Calculated properties

formula & space group & case & theory & valence band maximum below the vacuum level [eV] & observed \\
\hline
MgO & - & (110) surface slab, thickness: approx. 8 Å & DFT (r2SCAN) & 5.7 & - \\
stishovite (SiO$_{2}$) & P4$_{2}$/mnm & (110) face, film 11.9 angstroms in thickness & DFT (PBEsol) & 8.0 & SiO2 (amorphous): ionisation energy = 9.4 eV \\
CuPt-ordered In$_{0.5}$Ga$_{0.5}$P(11-20) & R3m & film 10.0 angstroms in thickness & DFT (LDA) & 5.4 & - \\
ThNa$_{2}$F$_{6}$(10-10) & P-62m & film 20.7 angstroms in thickness & DFT (PBEsol) & 7.9 & - \\
Al2AsSb & P3m1 & (11-20) surface, 8.4 Å film & DFT (PBEsol) & 5.2 & - \\
trirutile Ta$_{2}$MgO$_{6}$(001) & - & film 4.6 angstroms in thickness & HSE06@PBE & 8.6 & - \\
pilsenite (Bi$_{4}$Te$_{3}$) & R-3m & (11-20) face, film 8.9 angstroms in thickness & HSEsol & 4.4 & - \\
ordered W$_{0.5}$Mo$_{0.5}$Se$_{2}$ & Pmma & freestanding sheet, number of layers: 3 & optB86b-vdW & 5.1 & - \\
Ga$_{2}$InAs$_{3}$(010) & Cmc2$_{1}$ & film 3.5 angstroms in thickness & DFT (PBEsol) & 5.2 & - \\
AlGa$_{2}$As$_{3}$(100) & I-4m2 & film 8.1 angstroms in thickness & DFT (PBE) & 5.1 & - \\
Al$_{2}$CO(11-20) & P-6m2 & film 6.9 angstroms in thickness & HSEsol & 5.9 & - \\
CdK$_{2}$SiSe$_{4}$(100) & I-4 & film 7.5 angstroms in thickness & DFT (LDA) & 5.3 & - \\